Within PET-OMAD-S (machine-learned potential), Mo₃IrPtAl₃ [P3] is found to have a volume per atom of 14.8 A^3/atom.
MoMnAs (110) [F4̄3m] (film 9.9 angstroms in thickness) was studied in r2SCAN (remark: doubtful), where its magnetic moment equals 0.27 μ_B/atom.
Ba2Au5SbAs2 [P-4m2] was studied in PBEsol, where its volume per atom equals 24.6 A^3/atom.
Within MACE-MPA-0 (machine-learned potential), ordered ZnTa₀.₅Nb₁.₅N₄ [R3̄m] is found to have a bulk modulus K of 188 GPa.
PuB12 [Fm-3m] was studied in OFR2 (remark: doubtful: it includes the strain energy of another functional's geometry), where its formation energy equals -0.30 eV atom⁻¹.
A C substitutional on N (3-fold site) in a sheet of W₂N₃ (1 of 21 replaced) was studied in r2SCAN, where its unit cell dimension a equals 2.900 Å, its geometric thickness (center to center of the outermost atoms) equals 5.164 Å, its mean dopant-site bond length (CN = 3) equals 2.021 Å and its areal strain based on area per atom equals 0.396 %.
Within HSE06, a neutral Zn vacancy (site 5 of 6) in CdZn3S3Se [P3m1] (48-atom cell) (remark: doubtful: the moment doesn't fit the electron count, so bands are partly filled on this k-mesh) is found to have a calculated largest E_g near the Fermi energy of 1.832 eV, a calculated E_gap (HOMO-LUMO) of 0.000 eV, a total spin moment per cell of 1 μB and a highest spin magnetic moment among all atomic sites of 0.450 μB.
Within r2SCAN, the (101) surface of Fe4Pt5Ni4 [I4/m] (3.4 Å film) is found to have a N(E) within ~0.2 eV of E_F of 0.671 states/eV per atom, a spin polarisation in the vicinity of the Fermi level of -51.69 % and a highest spin magnetic moment among all atomic sites of 3.441 μB.
Ru₅Co (101̄0) [R32] (film 4.0 angstroms in thickness) was studied in PBEsol, where its magnetic moment equals 0.28 μ_B/atom.
Within r2SCAN, NbRh₂Al [P4/mmm] is found to have a formation energy of -0.84 eV atom⁻¹.
ZrTa₂Fe₃ [P4/mmm] was studied in EAM (force field), where its second-order elastic constant C44 equals 88.63 GPa, its polycrystalline Poisson's ratio ν (Hill average) equals 0.349, its v_L (polycrystal) equals 4.311 km/s, its transverse elastic wave velocity in the polycrystal equals 2.074 km/s and its elastic Debye temperature θ_D equals 285.2 K.
Within r2SCAN+rVV10+SOC, a neutral Si vacancy (next to 5 Si, 1 V and 4 W) in VW4Si10 [Fmmm] (45-atom cell, from the pure elements) (remark: doubtful: it includes the strain energy of another functional's geometry) is found to have an E_f of 2.91 eV.
Within r2SCAN+D3(BJ), Pt₂AgSe₄ [P2/m] is found to have a calculated largest E_g near the Fermi energy of 0.207 eV and a calculated E_gap (HOMO-LUMO) of 0.207 eV.
Ta₃V₃Pt₂ [R32] was studied in SCAN+rVV10 (remark: doubtful: it includes the strain energy of another functional's geometry), where its V₃Pt–Ta₃Pt mixing energy (Pm3̄n endmembers as reference) equals 17.44 meV/atom.
A neutral Sc-site vacancy in Y₂ScCu₃ [P4/mmm] (24-atom cell, μ_i = μ_i(pure element)) was studied in r2SCAN, where its E_f equals 2.64 eV.
A Se substitutional on P (site 5 of 7) in Ga₂Al₅P₇ [R3m] (1 of 21 replaced) was studied in N12 (remark: doubtful), where its total spin moment per cell equals 0.139 μB and its highest spin magnetic moment among all atomic sites equals 0.002 μB.
Within WC, Ti₂NbSb [P4/mmm] is found to have a N(E) within ~0.4 eV of E_F of 0.821 states/eV per atom.
A Mn substitutional on Cu in Cu₂FeSnS₄ [I4̄2m] (1 of 8 replaced) was studied in r2SCAN (remark: not the ground state), where its calculated E_gap (HOMO-LUMO) equals 0.000 eV.
HfCrP [Pnma] was studied in vdW-DF-cx, where its N(E) within ~0.4 eV of E_F equals 0.852 states/eV per atom, its spin polarisation in the vicinity of the Fermi level equals 31.04 % and its highest spin magnetic moment among all atomic sites equals 0.863 μB.
La₂Ni₃AlGe₄ [P4̄m2] was studied in r2SCAN, where its N(E) within ~0.4 eV of E_F equals 0.390 states/eV per atom.
Within HSE12s+SOC, NbSi (001) [P2₁3] (film 10.0 angstroms in thickness) is found to have a workfunction of 3.99 eV.
Within HISS, Cr₂Pd₄AgAu [I4/mmm] is found to have a volume per atom of 15.9 A^3/atom.
Within MACE-MPA-0 (machine-learned potential), Ta substituting for Hf in La3HfBi5 [P63/mcm] (1 in 4) is found to have a ΔE_sub of 1.31 eV.
Within r2SCAN, a neutral Ag interstitial in BaAg12 [C2/m] (26-atom cell, Ba-rich) is found to have an E_f of 1.05 eV.
ordered Sn₀.₅Si₀.₃₇₅Ge₀.₁₂₅ [P3m1] was studied in MACE-MPA-0 (machine-learned potential), where its modulus of rigidity (Hill average) equals 21.55 GPa, its Young's modulus (Voigt–Reuss–Hill average) equals 57.27 GPa, its highest zone-center phonon frequency of the computed cell equals 385.7 cm-1, its SnGe–SnSi mixing energy (P63/mmc endmembers as reference) equals 3.384 meV/atom, its polycrystalline Poisson's ratio ν (Hill average) equals 0.329 and its theoretical Vickers hardness (H_v, empirical model) equals 3.254 GPa.
Within PBEsol, CsK2OCl [P4/mbm] is found to have an average electron effective mass of 0.38 m0.
VOF [Pnma] was studied in HSE06, where its magnetic moment equals 0.67 μ_B/atom.
A neutral Hf interstitial in Hf5S6Se2Te2 [Cm] (30-atom cell) was studied in r2SCAN+D3(BJ), where its maximum displacement of a host atom from its unrelaxed position equals 0.204 Å.
A Bi substitutional on Si (site 1 of 3) in ordered Sn₀.₀₆₂₅Si₀.₄₃₇₅Ge₀.₅ [P3m1] (Bi doping level: 7.14%) was studied in HSE06, where its calculated E_gap (HOMO-LUMO) equals 0.000 eV.
A Cd substitutional on Ta in M-type LuTaO₄ [C2/c] (Cd doping level: 25%) was studied in r2SCAN, where its total spin moment per cell equals 3 μB and its highest spin magnetic moment among all atomic sites equals 0.743 μB.
Within PBEsol, Ti₄CuGa₅ (101) [P4/m] (film 13.1 angstroms in thickness) is found to have a surface energy σ of 2.21 J/m^2.
The (0001) surface of Rh2Al3 [P-3m1] (10.2 Å film) was studied in r2SCAN+SOC (remark: doubtful: it includes the strain energy of another functional's geometry), where its surface energy σ equals 1.63 J/m^2.